Q: What does r2SCAN give for the Mg-Cr-Rh compound Mg4CrRh5 (P4/mmm)?
A: The states at the Fermi level per eV per atom of its element (Cr 3d) is 0.87 and the states at the Fermi level per eV per atom of its element (Rh 4d) is 0.62.

Task: estimate the r2SCAN result for the Ta-Fe-Al compound TaFeAl (Imma).
Answer: states at the Fermi level per eV per atom of its element (Ta 5d) 0.68, states at the Fermi level per eV per atom of its element (Fe 3d) 0.52 and states at the Fermi level per eV per atom of its element (Al 3p) 0.11

Q: What does r2SCAN give for the Mg-Zr compound Mg15Zr (P-6m2)?
A: The states at the Fermi level per eV per atom of its element (Zr 4d) is 1.91.

Q: What does r2SCAN give for the niobium chromium gallium carbide Nb2Cr4Ga3C3 (C2/c)?
A: The states at the Fermi level per eV per atom of its element (Nb 4d) is 0.89, the states at the Fermi level per eV per atom of its element (Cr 3d) is 1.17, the states at the Fermi level per eV per atom of its element (Ga 4s) is 0.019, the states at the Fermi level per eV per atom of its element (Ga 4p) is 0.15 and the states at the Fermi level per eV per atom of its element (C 2p) is 0.076.

Task: estimate the r2SCAN result for the Pt-Ga compound Pt2Ga (Pnma).
Answer: states at the Fermi level per eV per atom of its element (Pt 5d) 0.35, states at the Fermi level per eV per atom of its element (Ga 4s) 0.059 and states at the Fermi level per eV per atom of its element (Ga 4p) 0.23

Q: What does r2SCAN give for the Ta-Fe-Al compound TaFe6Al5 (P2/m)?
A: The states at the Fermi level per eV per atom of its element (Ta 5d) is 0.26, the states at the Fermi level per eV per atom of its element (Fe 3d) is 0.77 and the states at the Fermi level per eV per atom of its element (Al 3p) is 0.13.

Q: What does r2SCAN give for the lanthanum iron cobalt silicide LaFeCoSi2 (I-4m2)?
A: The states at the Fermi level per eV per atom of its element (La 5d) is 0.85, the states at the Fermi level per eV per atom of its element (La 4f) is 0.077, the states at the Fermi level per eV per atom of its element (Fe 3d) is 1.07, the states at the Fermi level per eV per atom of its element (Co 3d) is 0.45 and the states at the Fermi level per eV per atom of its element (Si 3p) is 0.24.

Task: estimate the r2SCAN+rVV10 result for the sodium indium neptunium selenide Na2InNpSe4 (P2/m).
Answer: states at the Fermi level per eV per atom of its element (In 5s) 0.19, states at the Fermi level per eV per atom of its element (In 5p) 0.004, states at the Fermi level per eV per atom of its element (Np 6d) 0.12, states at the Fermi level per eV per atom of its element (Np 5f) 0.41 and states at the Fermi level per eV per atom of its element (Se 4p) 0.076

Q: What does r2SCAN give for La4ZnAl (C2/m)?
A: The states at the Fermi level per eV per atom of its element (La 5d) is 0.71, the states at the Fermi level per eV per atom of its element (La 4f) is 0.11, the states at the Fermi level per eV per atom of its element (Zn 3d) is 0.011 and the states at the Fermi level per eV per atom of its element (Al 3p) is 0.48.

Q: What does r2SCAN give for the strontium nickel silicide SrNi5Si3 (Cmcm)?
A: The states at the Fermi level per eV per atom of its element (Sr 4d) is 0.32, the states at the Fermi level per eV per atom of its element (Ni 3d) is 0.46 and the states at the Fermi level per eV per atom of its element (Si 3p) is 0.32.

Q: What does r2SCAN give for Y4Ru3Cu (P4/mmm)?
A: The states at the Fermi level per eV per atom of its element (Y 4d) is 0.35, the states at the Fermi level per eV per atom of its element (Ru 4d) is 0.36 and the states at the Fermi level per eV per atom of its element (Cu 3d) is 0.057.

Task: estimate the r2SCAN result for the iridium zinc germanide IrZnGe2 (Cmcm).
Answer: states at the Fermi level per eV per atom of its element (Ir 5d) 0.36, states at the Fermi level per eV per atom of its element (Zn 3d) 0.011, states at the Fermi level per eV per atom of its element (Ge 4s) 0.043 and states at the Fermi level per eV per atom of its element (Ge 4p) 0.26

Q: What does r2SCAN give for Ti8Si2Sb (C2/m)?
A: The states at the Fermi level per eV per atom of its element (Ti 3d) is 0.75, the states at the Fermi level per eV per atom of its element (Si 3p) is 0.076, the states at the Fermi level per eV per atom of its element (Sb 5s) is 0.005 and the states at the Fermi level per eV per atom of its element (Sb 5p) is 0.073.

Q: What does r2SCAN give for the lanthanum copper antimonide LaCu4Sb3 (P4/mmm)?
A: The states at the Fermi level per eV per atom of its element (La 5d) is 0.23, the states at the Fermi level per eV per atom of its element (La 4f) is 0.12, the states at the Fermi level per eV per atom of its element (Cu 3d) is 0.058, the states at the Fermi level per eV per atom of its element (Sb 5s) is 0.016 and the states at the Fermi level per eV per atom of its element (Sb 5p) is 0.19.

Task: estimate the r2SCAN result for the Hf-Ti-Mn compound HfTi4Mn5 (P4/mmm).
Answer: states at the Fermi level per eV per atom of its element (Hf 5d) 0.75, states at the Fermi level per eV per atom of its element (Ti 3d) 0.75 and states at the Fermi level per eV per atom of its element (Mn 3d) 0.82

Task: estimate the r2SCAN result for the Nb-Ir-Ga compound Nb3Ir4Ga (P4/mmm).
Answer: states at the Fermi level per eV per atom of its element (Nb 4d) 0.97, states at the Fermi level per eV per atom of its element (Ir 5d) 0.36, states at the Fermi level per eV per atom of its element (Ga 4s) 0.013 and states at the Fermi level per eV per atom of its element (Ga 4p) 0.10